* trigonal Bi₃Al₂Ga in P3m1, trigonal: r²SCAN computed E_gap 0.00 eV
* antipolar orthorhombic zirconium oxide, strained +1.5% in shear between [010] and [001]: HSE06 computed E_gap 5.39 eV [measured: unstrained ZrO2 (phase not stated): band gap = 6.0 eV (298 K)]
* rutile tungsten dioxide in P4₂/mnm, tetragonal: N12-SX computed E_gap 0.00 eV
* cubic indium germanate (In₂Ge₂O₇) in Fd3̄m, cubic, uniaxial [110] strain of +2.4%, laterally clamped: PBEsol computed E_gap 1.12 eV [measured: unstrained In2Ge2O7 (C2/m): band gap = 4.43 eV]
* orthorhombic ordered MgS₀.₂₅Se₀.₅Te₀.₂₅ in C222, orthorhombic, -1.6% [001] uniaxial strain: HSE12s computed E_gap 3.20 eV
* monoclinic AsAl₃N₃Sb in Cm, monoclinic: HISS computed E_gap 0.00 eV
* orthorhombic chlorine (Cl) in Cmce, orthorhombic, +1.5% [100] uniaxial strain: r2SCAN+D3(BJ) computed E_gap 2.65 eV
* trigonal MoNbS₄ in P3̄m1, trigonal: r2SCAN-L computed E_gap 0.00 eV
* GeTiO3 in Pm-3m: AM05 computed E_gap 2.05 eV
* hexagonal MoTiS₂Te₂ in P6̄m2, hexagonal: HSE12 computed E_gap 0.00 eV
* CBr3F3Ge in C2/m, at 1 GPa: r2SCAN+D3(BJ) computed E_gap 3.77 eV
* rhombohedral ordered Cd₀.₂Zn₀.₈S₀.₄Se₀.₆ in R3m, rhombohedral: HSE06 computed E_gap 2.36 eV
* triclinic MnCuPO₅ in P1̄, triclinic: GW (G0W0@HSE06) computed E_gap 3.83 eV
* triclinic ordered AgTlS₁.₅Te₀.₂₅Se₀.₂₅ in P1, triclinic, +1.2% [001] uniaxial strain: HSE06 computed E_gap 0.26 eV
* monoclinic VTaS₄ in C2/m, monoclinic: LDA computed E_gap 0.00 eV
* triclinic C₄N₅S₃ in P1̄, triclinic: r2SCAN+D3(BJ)-ATM computed E_gap 0.00 eV
* L12 Fe3Pt in Pm-3m, +4.5% uniaxial strain along [110], other dimensions held: PBEsol computed E_gap 0.00 eV
* tetragonal InHfLu in P4/nmm, tetragonal: r²SCAN computed E_gap 0.00 eV
* monoclinic TiSnZr₂Te₈ in C2/m, monoclinic, +3% biaxial strain parallel to (001): LDA computed E_gap 0.00 eV
* TiSe3 in Cmcm, +1.2% biaxial strain in the (010) plane: GFN1-xTB (tight binding) computed E_gap 0.00 eV
* Bi3NbO7 in C2221, +0.8% biaxial strain in the (010) plane: HSE06 computed E_gap 3.05 eV
* HfZrTiSe6 in Cm, +1% uniaxial strain along [100]: r2SCAN+D3(BJ) computed E_gap 0.26 eV
* monoclinic bismuth triselenide (Bi₂Se₃) in C2/m, monoclinic, 1 GPa: HSE06+D3 computed E_gap 0.83 eV [measured: Bi2Se3 (tetradymite, R-3m) at ambient pressure: band gap = 0.27 eV (298 K)]
* NaAgBaFeV2O8 in P3m1, +2% biaxial strain in the (0001) plane, other dimensions held: HSE06 (remark: doubtful: a missing or small moment may come from starting with too little spin, or none) computed E_gap 2.99 eV